DFT results

Q: What does PBEsol give for orthorhombic V3Pt2 [Fmmm, #69]?
A: The cell volume per atom is 13.7 Å³ per atom.

Task: estimate the PBEsol result for orthorhombic In4GaAs2Sb3 [Imm2, #44].
Answer: cell volume per atom 30.8 Å³ per atom

Task: estimate the PBEsol result for tetragonal Al2GeTe [I-42d, #122].
Answer: cell volume per atom 26.6 Å³ per atom

Q: What does PBEsol give for tetragonal CaPb2SnTe4 [P4/mmm, #123]?
A: The cell volume per atom is 32.5 Å³ per atom.

Task: estimate the PET-OMat-S+D3(BJ) (machine-learned potential) result for monoclinic Ti3Fe5RuSi2Ge [Cm, #8].
Answer: cell volume per atom 11.7 Å³ per atom

Task: estimate the PBEsol result for orthorhombic Li3BiO4 [Fmmm, #69] (remark: doubtful: it relaxed to a cell whose proportions differ from the given one's by over 8%).
Answer: cell volume per atom 9.9 Å³ per atom

Task: estimate the PBEsol result for Hf2Zr6SiCN4 [C2].
Answer: cell volume per atom 14.8 Å³ per atom

Task: estimate the PBEsol result for Zr2AuAg [P4/mmm].
Answer: cell volume per atom 19.0 Å³ per atom

Q: What does Stillinger-Weber (force field) give for tetragonal Cd5S4Se [I-4, #82]?
A: The cell volume per atom is 25.4 Å³ per atom.

Q: What does r²SCAN give for MgBe2S3 [Cc]?
A: The cell volume per atom is 16.9 Å³ per atom.

Task: estimate the HSE06 result for monoclinic Hf5Nb3In4 [Cm, #8].
Answer: cell volume per atom 20.7 Å³ per atom

Task: estimate the r²SCAN result for tetragonal ZrAgSi2 [P4/nmm, #129].
Answer: cell volume per atom 17.0 Å³ per atom

Task: estimate the PBEsol result for monoclinic Sr5CaSSe3Te2 [Cm, #8].
Answer: cell volume per atom 30.6 Å³ per atom

Q: What does SevenNet-0 (machine-learned potential) give for tetragonal ZrSc5Fe4Cu2 [I4/mmm, #139]?
A: The cell volume per atom is 16.1 Å³ per atom.

Task: estimate the SevenNet-0 (machine-learned potential) result for orthorhombic Ca3Zn9In2Ga [Fmm2, #42].
Answer: cell volume per atom 20.6 Å³ per atom

Q: What does r2SCAN+D3(BJ) give for monoclinic Nb2RhS6 [C2/m, #12]?
A: The cell volume per atom is 19.0 Å³ per atom.

Q: What does HSE06 give for monoclinic Cu2MgSnSTe3 [Cm, #8]?
A: The cell volume per atom is 27.5 Å³ per atom.

Q: What does PET-OMat-S (machine-learned potential) give for rhombohedral Fe6MnCo2 [R-3, #148]?
A: The cell volume per atom is 11.5 Å³ per atom.

Q: What does SevenNet-0 (machine-learned potential) give for monoclinic LaSeO3F [P2_1/m, #11]?
A: The cell volume per atom is 19.9 Å³ per atom.

Q: What does HSE06 give for rhombohedral Cd3Hg2SeTe4 [R3m, #160]?
A: The cell volume per atom is 34.1 Å³ per atom.

Q: What does r²SCAN give for monoclinic YIn5O9 [Cm, #8]?
A: The cell volume per atom is 12.6 Å³ per atom.

Q: What does PBEsol give for cubic radium oxide [Fm-3m, #225]?
A: The cell volume per atom is 22.8 Å³ per atom.

Q: What does PBEsol give for ZrIrGa2 [Cmcm]?
A: The cell volume per atom is 16.4 Å³ per atom.

Q: What does MACE-MPA-0 (machine-learned potential) give for NaRhS2 [P-3m1]?
A: The cell volume per atom is 18.6 Å³ per atom.